Simulation summary

AlP, sheet; r2SCAN meta-GGA; electron affinity 2.7 eV
trigonal CoPtNi (P3m1); SevenNet-l3i5 (machine-learned potential); volume 13 Å³/atom
diamond-cubic Ge, (110) surface, H-terminated 10.1 Å slab; DFT (PBE); surface energy relative to the bulk and H2 molecules 0.252 J/m²
GeSi9C4 (Cm), neutral C-on-Si antisite (site 9 of 9), 42-atom cell; r2SCAN meta-GGA; largest shift of a host atom 0.337 Å